tungsten triselenide in Pm-3m
functional: TPSS
remark: doubtful: it includes the strain energy of another functional's geometry
energy per atom referenced to the P-421m structure: 203.6 meV per atom

TiVO4 in I-4m2, started as Imm2
functional: LDA
remark: doubtful: it includes the strain energy of another functional's geometry
energy per atom referenced to the P-421m structure: 26.26 meV per atom

WO3 in P4/nmm
functional: LDA
energy per atom referenced to the P-421m structure: 4.10 meV per atom